Computed values

the reaction WHCl5* → WCl5* + H* on W(110); harmonic transition-state theory on optB88-vdW//rev-vdW-DF2 (remark: the same calculation in rev-vdW-DF2 missed its lab check on barriers; the saddle is mainly another motion than the bond's breaking); common logarithm of the rate constant of the back reaction in s⁻¹ per site, at 300 °C and unit coverages: 1.4
fluorinated α-Al2O3(0001), with 10.2 F per nm², ligand transfer F* + AlCl(CH3)2 → Cl* + AlF(CH3)2, which hands Cl to a top Al atom (originally bonded to 2 O and 2 F), 1.37 nm² cell; r²SCAN+rVV10 (remark: the starting site has a lower form); Cl-Al separation at the saddle point (bond formed in the reaction): 2.14 Å; Al-F separation at the saddle point (bond formed in the reaction): 1.77 Å; aluminum-chlorine distance in the transition-state geometry, for the bond that breaks: 3.01 Å; fluorine-aluminum distance in the transition-state geometry, for the bond that breaks: 1.82 Å; ν_imag of the transition state (lower bound): 84 1/cm
O vacancy in the vicinity of the a-InGaZnO₄/a-SiO₂ interface (model no. 2), 1.7 Å from interface 1 in a-SiO₂, coordinated by 2 Si; r²SCAN (remark: one site in one model; includes a wider rearrangement of the stack; not converged with the cell's size; the same calculation in HSE06 missed its lab check); +2/0 trap level above the valence band edge of amorphous InGaZnO₄: 1.39 eV
amorphous Ga₂O₃ (a-Ga₂O₃), O atom (bonded to 3 Ga; 3.84 Å from the defect) at interstitial H (charge -1; as a hydroxyl; nearest metals Ga at 2.4 Å, Ga at 2.4 Å, Ga at 2.8 Å, Ga at 3.2 Å and Ga at 3.4 Å); r²SCAN (remark: such values missed their lab check; a learned potential made the glass; metals trap two of the electrons, and in HSE06 such forms are almost never as stable as charge +1; includes a lasting rearrangement of the glass); ¹⁷O quadrupole coupling constant (C_Q): 4.76 MHz; EFG asymmetry parameter η: 0.41
the reaction SiBr3N(CH3)2* → SiBr2N(CH3)2* + Br* on Si-terminated TaSi2(10-12); harmonic transition-state theory on RPBE//rev-vdW-DF2 (remark: the reactant is unbound in this method, so this means little); log10(k1/s⁻¹), forward step, T = 200 °C: 4.5; log10(k1/s⁻¹), forward step, T = 300 °C: 5.8; log10(k1/s⁻¹), forward step, T = 400 °C: 6.8
alpha-quartz silica, nearest-neighbor Sn_Si–Oᵢ pair, q = +1, S = 1/2, approximately C1 symmetry; HSE06; total spin population on the O atoms: 1.00 electrons; total spin population on the Si atoms: 0.00 electrons; total spin population on the Sn atoms: 0.00 electrons
rutile GeO2 in P42/mnm, N on O's site, charge +2, spin 1/2, about C1 symmetry, nucleus: O with 3 Ge at 1.89 to 1.92 Å, 2.34 Å from the atom with the most spin; DD-PBE0 on HSE06 geometries (remark: this charge is never the stable one); ¹⁷O A_iso: -11.8 MHz; axial component of the ¹⁷O hyperfine tensor, (A∥ − A_iso)/2: -14.8 MHz; oxygen-17 quadrupole coupling constant (QCC): 7.47 MHz; Voronoi spin population of the atom: 0.078 electrons
copper dialuminide (CuAl₂) in I4/mcm, free-standing wire, 1.72 nm across and running along [001],, 78 atoms per unit cell, composition Al₅₂Cu₂₆; r²SCAN; proportion of bulk bonds up to 3.06 Å long missing from the unrelaxed as-cut structure: 13 %; undercoordinated atom fraction (as cut, before relaxation): 41 %
aqueous-phase scission by HF of the Ga–N linkage in the [Ga(OH)₃–NH₂]⁻ cluster representing GaN in basic solution, 1 M etchant, 3 more waters treated explicitly, bond from the metal to the incoming group forms first; LC-ωPBE-D3(BJ)/SMD//B3LYP-D4 (remark: this method missed its lab check; the change with temperature is unreliable; the metal has fewer neighbors than in many solids, so may react far more easily than its film; the metal may hold too few waters; ωB97M-V's barriers on metals are below measured ones); log₁₀(k_TST/s⁻¹) per bond (80 °C, [etchant] = 1 M): 10.3
the reaction Al(CH3CH(CH2)CH3)3(g) + Ti(C6H6)2(g) → TiAl(s) + 21/8 CH3C(CH2)CH3(g) + 9/2 CH3CCH(g); r²SCAN+rVV10//rev-vdW-DF2 (remark: this method missed its lab check, putting depositions too far uphill); electronic reaction energy ΔEr: 9.61 eV; reaction free energy at 200 °C with each gas at 1 bar: 4.66 eV; reaction free energy at 300 °C with each gas at 1 bar: 3.72 eV; reaction free energy at 400 °C with each gas at 1 bar: 2.79 eV
HO₂⁻ oxidation of the silicon–hydrogen bond of Si(OH)F₂-H in aqueous medium, 3 additional explicit water molecules, 1 M etchant, stepwise oxidation; B3LYP-D4/C-PCM (remark: this method missed its lab check); ΔG at 25 °C from the lower to the upper of the two points defining the ωB97M-V barrier: 57.5 kJ/mol
N in place of O at the 180° domain wall on (010) in polar orthorhombic (Pca21) HfO2, with the tetragonal pattern kept and the polar layers in register, charge -1, defect at (0.25, 0.25, 0.25) of the non-polar parent's cell, 4-fold O site, one defect per 53 Å² of wall, wall moving with oxygen staying in its cation tetrahedron; HSE06 on r²SCAN+rVV10 geometries (remark: not checked against measurements; uncorrected for its images' field, which can attract the wall); activation energy of the single wall step that crosses the defect, taken in the easier direction: 0.200 eV; activation energy of the single wall step that crosses the defect, taken in the harder direction: 0.437 eV; overall barrier to wall passage through the defect, lower-barrier direction: 0.449 eV; highest overall energy barrier for domain-wall motion past the defect in the harder direction: 0.453 eV